compound & symmetry & theory & lattice parameter a [Å] & unit-cell edge length b [Å] & c lattice constant [Å] & crystallographic density D$_x$ [g/cc] & average distance from each atom to its closest neighbor [Å] \\
\hline
BaLaGe2 & Cmcm & GGA-PBEsol & 4.601 & 14.78 & 6.803 & 6.050 & 2.931 \\